Simulation summary

Ti$_2$TaAlC$_2$ [No. 194]
functional: DFT-r2SCAN
Fermi-level DOS projected onto Ti 3d orbitals (per eV per Ti atom): 0.75
Fermi-level DOS projected onto Ta 5d orbitals (per eV per Ta atom): 0.49
Fermi-level DOS projected onto Al 3p orbitals (per eV per Al atom): 0.12
Fermi-level DOS projected onto C 2p orbitals (per eV per C atom): 0.039